DFT results

zirconium in P6$_3$/mmc, hexagonal, vacancy-assisted Bi migration, substitutional on the Zr site, paired with V_Zr | PBEsol on r2SCAN geometries (remark: the same calculation in r2SCAN missed its lab check on differences between solutes) | activation energy of diffusion with equilibrium vacancies 2.69 eV | activation energy of diffusion at a fixed vacancy concentration 0.51 eV